Calculated properties

crystal, system, method, remark, result
SiH4 adsorbed on GaN(0001) with NH2 on 3/4 of the top Ga atoms and NH3 on the remaining 1/4, "undissociated, 0.95 molecules/nm²", r2SCAN+rVV10, the slab has an unscreened polarization field, shortest nonbonded Si···N distance between adsorbate Si and surface N 3.27 angstrom; largest Δr(Si–H) upon adsorption 0.004 angstrom
SiF4 adsorbed on AlN(0001) with NH2 on 3/4 of the top Al atoms and NH3 on the remaining 1/4, "undissociated, 1.00 molecules/nm²", r2SCAN+rVV10, the slab has an unscreened polarization field, shortest nonbonded Si···N distance between adsorbate Si and surface N 3.18 angstrom; largest Δr(Si–F) upon adsorption 0.005 angstrom